r2SCAN+rVV10 gives a C atom (bonded to 2 H, N and C; one of 4 alike) of intact adsorbed Zr(NEtMe)4 on hydroxylated α-Al2O3(0001), with 15.3 bridging OH per nm² (coverage 0.73 per nm²) a C-H bond length (min) of 1.09 Å, a length of the longest carbon–hydrogen bond of 1.10 Å, a d_C-N of 1.46 Å, a C-C bond distance of 1.53 Å and a height z (z = 0 at the top heavy atom of the adsorbate-free surface) of 3.0 Å.
RPBE at r2SCAN's lattice predicts that the carbon interstitial in alpha-quartz silica (P3$_2$21) (q = 0, point group C1) has a length of the defect's C-O bond of 1.238 Å.
DFT (PBEsol) predicts that yttrium-doped HfO$_2$, monoclinic P21/c polymorph, 6.25% cation-site substitution, 1.56% of O sites vacant as compensation (polar-phase (001) in-plane lattice, ε$_∥$ = 0%, this phase in its lowest-energy epitaxial orientation, single quasirandom Hf$_{30}$Y$_2$O$_{63}$ supercell) (remark: not checked against measurements) has an ε$_r$^S (static, mean) of 18.0, a static relative permittivity perpendicular to the film plane, strain held fixed, long axis along the normal and twofold axis lying in the plane of 15.3, an average ion-clamped dielectric constant ε$_∞$ of 4.91, a minimum principal value of the static relative permittivity tensor at fixed strain of 15.0, a middle principal static relative permittivity at fixed strain of 19.3 and a highest principal component of the static clamped-strain permittivity of 19.8.
optB86b-vdW on r2SCAN geometries gives an aluminum dopant on a titanium site in hexagonal titanium diboride (P6/mmm) (remark: not checked against measurements; may not be converged with the cell's size) a heat of solution of aluminum (references: bulk Al and bulk Ti) of 3.38 eV.
CCSD(T)-corrected RPA+rSE//r2SCAN+rVV10 gives AlMe3 adsorbed on a free monolayer of h-BN (intact molecule, surface coverage 0.74 nm^-2) (remark: not checked against measurements; counts from the monomer, though the vapour can be largely dimers) an adsorption energy E$_{ads}$ (negative = exothermic) of -0.51 eV.
ωB97X-D3(BJ) predicts that gaseous Ir(O2CH)2⁻ (singlet, anion of: bis(formato)iridium) (remark: a ground state's spin is unsure) has a zero point energy (ZPE) of 1.302 eV.
r2SCAN+rVV10//rev-vdW-DF2 gives the reaction Sc(cyclo[CCHCHCHCH])* → Sc* + cyclo[CCHCHCHCH]* on Al/Sc-terminated Al3Sc(111) precovered with 10.3 N per nm² (periodic surface cell of 1.16 square nanometres) (remark: the same calculation in rev-vdW-DF2 missed its lab check on clean surfaces' barriers; the surface itself rearranges; the barrier may be far too high, as the path may not begin at the reactant's lowest pose; the saddle has no imaginary mode on a rigid slab; the layer rearranges into a higher form than its reference, and a lower one may exist; may include a further rebuilding of the surface) a transition-state energy relative to the separately adsorbed products of 1.39 eV.
r2SCAN+rVV10 predicts that a free-standing (100) film of 5 cation layers cut from monoclinic (P21/c) ZrO2 (bare) (remark: not checked against measurements) has a σ$_{surf}$ along the 5.23 Å cell vector (tension-positive convention) of 1.70 N/m, a surface stress component perpendicular to the 5.23 Å axis (positive in tension) of 1.45 N/m and a shear surface stress abs(f$_{12}$) (axis 1 along the 5.23 Å lattice vector) of 2.48 N/m.
r2SCAN + transition-state theory with r2SCAN vibrations predicts that RhAl (Pm-3m) (0.2 at.% excess Al) (remark: this method missed its lab check on diffusion in compounds; a lower path may exist) has a -d ln D/d(1/k$_{BT}$) at 300 °C, D being the net-transport (not tracer) diffusivity of Rh of 3.57 eV, a log₁₀(D / cm² s⁻¹) for net Rh transport at 100 °C (non-tracer) of -50.5, a log₁₀(D / cm² s⁻¹) for net Rh transport at 300 °C (non-tracer) of -33.7, a log₁₀(D / cm² s⁻¹) for net Rh transport at 400 °C (non-tracer) of -29.0, a diffusion prefactor D$_0$ for net transport of rhodium, not tracer of 0.005 cm²/s and an activation volume ΔV* of the net-transport diffusion coefficient of Rh (not the tracer coefficient) of 0.49 atomic volumes.
LAK on r2SCAN geometries gives an In atom (neighbours O at 2.04, 2.06, 2.13, 2.15 and 2.27 Å; nearest metal In at 3.17 Å; 2.32 Å from the defect) at interstitial H (charge +1; as a hydroxyl; nearest metals In at 2.3 Å, In at 2.5 Å, In at 2.6 Å, Ga at 2.6 Å and In at 3.2 Å) in amorphous In-Ga-Zn oxide (In:Ga:Zn = 5:1:3) (remark: such values missed their lab check, which had only other elements; a learned potential made the glass; the sign means little, as η is near 1) a ¹¹⁵In NQCC (C_Q) of 243 MHz and an EFG tensor asymmetry of 0.93.
scalar-relativistic r2SCAN predicts that a free pair of neutral lithium and nitrogen atoms (in the lowest electronic state located) has a highest occupied molecular orbital energy at a separation of 0.05 Å of -13.88 eV, a highest occupied molecular orbital energy at a separation of 0.07 Å of -13.58 eV, a highest occupied molecular orbital energy at a separation of 0.1 Å of -13.00 eV, a highest occupied molecular orbital energy at a separation of 0.125 Å of -12.56 eV, a highest occupied molecular orbital energy at a separation of 0.15 Å of -12.22 eV and a highest occupied molecular orbital energy at a separation of 0.2 Å of -11.81 eV.
r2SCAN + Boltzmann transport with a constant mean free path predicts that gamma2-CoZn$_{13}$ (DFT structure at the r2SCAN level, a axis longest and c shortest) (remark: not checked against measurements) has an orbital MR (B ⊥ I, Bλ = 100 T nm, three-axis average) of 2.7 %, an orbital MR (B ⊥ I, Bλ = 1000 T nm, three-axis average) of 52 %, a three-axis-averaged longitudinal orbital magnetoresistance at Bλ = 100 T·nm of 1.3 % and a three-axis-averaged longitudinal orbital magnetoresistance at Bλ = 1000 T·nm of 22 %.
harmonic transition-state theory on RPBE//rev-vdW-DF2 predicts that CH$_3$C* → CH$_2$C* + H* on C49 TiSi$_2$(021) (Si-terminated, a < c < b setting) has a decadic logarithm of the forward rate coefficient in s⁻¹ at 200 °C of -0.2, a decadic logarithm of the forward rate coefficient in s⁻¹ at 300 °C of 1.9, a decadic logarithm of the forward rate coefficient in s⁻¹ at 400 °C of 3.4 and a log10 of the reverse rate constant in s⁻¹ at 300 °C, per site at unit coverages of 5.8.
ωB97M-V/SMD//B3LYP-D4 gives Si-O scission by F⁻ (aqueous, HSQ cluster model SiH(OH)$_2$-OSiH$_3$) (associative pathway, 3 additional explicit waters, etchant concentration 1 mol/L) (remark: this method missed its lab check) a gas-phase electronic contribution to ΔG‡ at 25 °C of -107.4 kJ/mol, a continuum solvation contribution to the Gibbs energy of activation at 25 °C of 83.2 kJ/mol, a zero-point vibrational energy (ZPVE) contribution to the Gibbs energy of activation at 25 °C of 15.8 kJ/mol, a thermal enthalpy contribution to the Gibbs free energy of activation at 25 °C of -6.5 kJ/mol and a −TΔS contribution to ΔG‡ at 25 °C of 68.3 kJ/mol.
PBEsol (partly with r2SCAN force constants) + T-matrix and Boltzmann transport gives a calcium dopant on a zinc site in rhombohedral indium gallium zinc oxide (R3m) (ordered structure, neutral charge state, defect concentration 1×10²⁰ cm⁻³) (remark: the same calculation in r2SCAN missed its lab check; the real, disordered material conducts heat much less well) a mean phonon scattering rate at 0.5 THz due solely to defect-induced IFC changes of 0.026 ns⁻¹, a mean phonon scattering rate at 1 THz due solely to defect-induced IFC changes of 0.37 ns⁻¹, a mean phonon scattering rate at 1.5 THz due solely to defect-induced IFC changes of 3.1 ns⁻¹, a mean phonon scattering rate at 2 THz due solely to defect-induced IFC changes of 9.1 ns⁻¹, a mean phonon scattering rate at 3 THz due solely to defect-induced IFC changes of 48 ns⁻¹ and a mean phonon scattering rate at 4 THz due solely to defect-induced IFC changes of 16 ns⁻¹.
scalar-relativistic r2SCAN gives a free pair of neutral lutetium and gold atoms (sign convention: + for a positive Au end, state: lowest found) a dipole moment function μ(R) at R = 0.45 Å of -1.52 D, a dipole moment function μ(R) at R = 0.5 Å of -2.36 D, a dipole moment function μ(R) at R = 0.6 Å of -3.42 D, a dipole moment function μ(R) at R = 0.7 Å of -5.24 D, a dipole moment function μ(R) at R = 0.8 Å of -5.64 D and a dipole moment function μ(R) at R = 0.9 Å of -5.27 D.
r2SCAN ΔSCF on r2SCAN+rVV10 geometries predicts that a surface O atom (bonded to 3 Ti; 3.4 Å below the surface's top heavy atom; one of 6 alike) of fluorinated anatase TiO2(101), with 5.2 terminal F and 5.2 bridging F per nm² (remark: its lab check passed, but had no case like this) has an O 1s XPS binding energy on the vacuum scale with single-line experimental calibration of 537.31 eV, an E$_B$(O 1s) − E$_B$(substrate O 1s) of -0.03 eV, an O 1s initial-state shift vs. the substrate line of -0.13 eV and a final-state (screening) contribution to the O 1s binding energy shift from the substrate line of 0.10 eV.
LAK on r2SCAN geometries predicts that an In atom (neighbours O at 2.04, 2.08, 2.15, 2.17 and 2.19 Å; nearest metal Ga at 2.99 Å; 4.38 Å from the defect) at an O vacancy holding one H (charge 0; as H on metal; the missing O was bonded to 2 In, 1 Ga and 1 Zn; nearest metals Zn at 1.9 Å, In at 1.9 Å, Zn at 2.7 Å, In at 2.7 Å and In at 3.5 Å) in amorphous indium gallium zinc oxide with an atomic ratio of In:Ga:Zn = 4:1:1 (remark: not checked against measurements; a learned potential made the glass; it may ionize in a larger cell; the isotropic part lacks core polarization; this form is never the stable one in HSE06) has an A$_{iso}$(¹¹⁵In) of 54.9 MHz, a weakest principal hyperfine coupling to the indium-115 nucleus of 53.5 MHz, a ¹¹⁵In hyperfine coupling tensor principal component (intermediate in magnitude) of 53.7 MHz and a strongest principal hyperfine coupling to the indium-115 nucleus of 57.5 MHz.
r2SCAN+rVV10 predicts that a free-standing (011) slab of monoclinic (P21/c) Hf$_{0.5}$Zr$_{0.5}$O$_2$ with 8 cation layers (Hf/Zr in alternate layers, double-sided adsorption, 4 H$_2$O per side, cell area 38 Å²) (remark: not checked against measurements; some molecules are loosely bound and turn easily; sensitive to the arrangement of H) has an effective coordination number in cation layer 7, counted from the surface with the higher vacuum level of 6.7 and an effective coordination number in cation layer 8, counted from the surface with the higher vacuum level of 6.7.
r2SCAN + Landauer transport gives Ag substituting for Al at the Σ3 (112)[1$\bar{1}$0] symmetric tilt grain boundary in CsCl-type NiAl (boundary loaded with 2.49 solute atoms per nm²) (remark: this method missed its lab check on pure metals' clean boundaries; may not be converged) an increase in resistance-area product over the clean boundary of 0.043 fΩ m², a resistance–area product (RA) of 0.334 fΩ m², a mean electron reflection probability of 25.9 % and a specific Landauer conductance (per unit area) of 0.7758 ×10¹⁵ S/m².
RPBE gives a single Pt adatom at an A step (with a square microfacet) of Pt(111) an energy change on moving from the terrace to the foot of the step of -0.893 eV.
r2SCAN+rVV10 gives Zr on W's site in free-standing monolayer 2H-WSe2 (remark: such values missed their lab check) a charge-state transition level (+1/0) referenced to the VBM of -0.19 eV, a charge-state transition level (+1/0) under the CBM of 1.89 eV, a (+1/0) charge transition level relative to the vacuum level of -5.53 eV, a charge-state transition level (0/-1) referenced to the VBM of 0.58 eV, a charge-state transition level (0/-1) under the CBM of 1.12 eV and a (0/-1) charge transition level relative to the vacuum level of -4.76 eV.
BEEF-vdW on rev-vdW-DF2 geometries predicts that an ordered monolayer of the phosphonic acid C11H25O3P (R-PO(OH)2 → RPO3H* + H*, R = undecyl, H* on a surface anion) on clean (111) facet of Cu$_2$O (molecules packed at 4.84 per nm², 3 to a cell) (remark: this kind of calculation missed its lab check; such changes were mostly too negative; a non-stoichiometric surface may be more stable; not every molecule is bonded to the surface; protons moved, so the layer isn't quite the equation's product; includes a rearrangement of the surface) has a surface-dipole contribution to the work function change on coating (vacuum-level step, no band bending) of -0.90 eV.
DFT (r2SCAN) predicts that interstitial O in amorphous Ga-Zn oxide (Ga:Zn = 1:5) (charge 0, as a peroxide ion, with O bonded to Zn at 1.90 Å, Zn at 1.97 Å, and O bonded to Zn at 2.07 Å, Zn at 2.08 Å) (remark: a learned potential made the glass) has a bond length d(O-O) of 1.491 Å, an ω$_{max}$ of the defect (harmonic, host fixed) of 827 1/cm and a mean atoms-in-molecules (AIM) charge of that oxygen of -0.70 e.
PBEsol + defect scattering theory predicts that substitutional hafnium in cubic tungsten (Im$\bar{3}$m) (remark: spin-orbit coupling would change it) has a dilute-limit defect resistivity per at.% of 1.59 μΩ cm per at.%.
HSE06 on r2SCAN geometries predicts that an O atom (bonded to 3 Ga; 3.19 Å from the defect) at an O vacancy (charge 0; the missing O was bonded to 3 Ga; nearest metals Ga at 1.7 Å, Ga at 1.9 Å, Ga at 3.1 Å, Ga at 3.2 Å and Ga at 3.7 Å) in amorphous Ga$_2$O$_3$ (remark: such values missed their lab check; a learned potential made the glass; includes a lasting rearrangement of the glass) has a ¹⁷O quadrupole coupling C_Q (eQV_zz/h) of 4.88 MHz.
LDA + Landauer transport gives an interlayer of nitrogen (7.8 atoms/nm²) sandwiched between two (001) surfaces of B20-type CoSi (bottom-up layer sequence, 0° between close-packed rows) (remark: the same calculation in r2SCAN missed its lab check on sharp joins of pure metals; an idealized interface; sensitive to the cell, as the crystal has few channels; may not be converged; its magnetic state is unsure; a lower structure may exist) a resistance–area product (RA) of 36.0 fΩ m², a mean electron reflection probability of 73.8 % and a specific Landauer conductance (per unit area) of 0.02048 ×10¹⁵ S/m².
PBE0-D3(BJ)//ωB97X-D3(BJ) gives the gas-phase dissociative electron attachment e⁻ + GeCl2(OEt) → GeCl(OEt) + Cl⁻ (remark: not checked against measurements) a reaction threshold energy from thermochemistry at 0 K of -1.57 eV.
r2SCAN+rVV10//rev-vdW-DF2 predicts that Al(CH$_3$)$_2$Cl on the (111) surface of copper (remark: the same calculation in rev-vdW-DF2 missed its lab check on binding energies) has a Gibbs adsorption energy within the harmonic approximation at 200 °C and 10 Pa of -0.07 eV, a Gibbs adsorption energy within the harmonic approximation at 300 °C and 10 Pa of 0.18 eV and a Gibbs adsorption energy within the harmonic approximation at 400 °C and 10 Pa of 0.44 eV.
transition-state theory on RPBE gives Ru_1 on Ni(100) (remark: the same calculation in r2SCAN+rVV10 missed its lab check on barriers; the prefactor is assumed, and may be tenfold off) an atomic exchange rate per path, adatom with surface atom, at 25 °C of 4e-05 s⁻¹, an atomic exchange rate per path, adatom with surface atom, at 100 °C of 0.097 s⁻¹, an atomic exchange rate per path, adatom with surface atom, at 250 °C of 710 s⁻¹ and an atomic exchange rate per path, adatom with surface atom, at 400 °C of 99000 s⁻¹.
rev-vdW-DF2 gives the reaction TiHCl3* + H* → TiCl3* + H2* on Al-terminated γ-TiAl(110) (remark: this method missed its lab check; the saddle is only one stage's, and another may be higher; DFT didn't follow the whole path) an activation energy relative to the separately adsorbed reactants of 1.47 eV.
a collision-limit estimate on CCSD(T)//PBE0-D3(BJ) predicts that the gas-phase reaction SbCl2(OiPr) → SbCl2 + OiPr (remark: not checked against measurements) has a log10 k$_∞$ (s⁻¹), upper bound, 200 °C of -15.7, a log10 k$_∞$ (s⁻¹), upper bound, 300 °C of -9.5 and a log10 k$_∞$ (s⁻¹), upper bound, 400 °C of -5.1.